Simulation summary

antiferrodistortive SrTiO₃, Mn_{Ti}, charge -1, spin 2, about C1 symmetry, nucleus: Ti with 6 O at 1.83 to 2.04 Å, 3.91 Å from the atom with the most spin; DD-PBE0 on HSE06 geometries (remark: not checked against measurements; some of the distortion may be the host's own); ⁴⁷Ti quadrupolar coupling constant -27.1 MHz
monoclinic ZrO₂ (P2₁/c), Ti_{Zr}–Vac_{O} center, charge 0, spin 1, on the O site with 3 Zr at a mean 2.09 Å, about C1 symmetry, nucleus: Ti with 6 O at 2.04 to 2.28 Å, part of the defect and with the most spin; PBEsol on HSE06 geometries (remark: not checked against measurements; the sign means little, as η is near 1); ⁴⁷Ti quadrupolar coupling constant 26.7 MHz